Calculations on HfZr2C [Cm] with r2SCAN meta-GGA yield a volume per atom of 18.4 A^3/atom.
With r²SCAN+U, we obtain for YCrNbO6 [P2/c] a volume per atom of 11.5 A^3/atom.
Calculations on Sc2Ta2N [P-1] with r2SCAN meta-GGA yield a volume per atom of 16.8 A^3/atom.
Calculations on Ti6Ge [Cmcm] with r2SCAN meta-GGA yield a volume per atom of 16.6 A^3/atom.
With r²SCAN+rVV10, we obtain for Cu3In2Sb4 [P3] a volume per atom of 25.5 A^3/atom.
Calculations on SrHf(BO3)2 [R3] with PBE0 yield a volume per atom of 12.2 A^3/atom.
Calculations on Ni2Cr2Se5 [P63/mmc] with r²SCAN+rVV10 yield a volume per atom of 18.2 A^3/atom.
Calculations on Sr2YCoO5 [P21] with r²SCAN+U yield a volume per atom of 13.3 A^3/atom.